First-principles data

Task: estimate the PBE result for Zr5LiSb3 [P6_3/mcm].
Answer: volume 21.1 A^3/atom